compound  system  functional  remark  molecular adsorption energy (negative if bound) [eV]
pristine (100) surface of TiN  Co(CO)3(NO) adsorbed on a full inhibitor layer of aniline (bound by aniline → C6H6N* + ½ H2; 4.5 per nm²), in-plane cell area 1.78 nm²  rev-vdW-DF2//r2SCAN+rVV10  not checked against measurements  -0.24
clean a-HfO2 surface  bis(cyclopentadienyl)ruthenium adsorbed, in-plane cell area 1.19 nm²  r2SCAN+rVV10  one patch of a glass that a learned potential made  -1.21